Simulation summary

According to HSE12s, a (001) slab of Y₂Sb (thickness ≈ 8 Å, Lu substituted for the outermost Y) has a calculated band gap of 0.0 eV.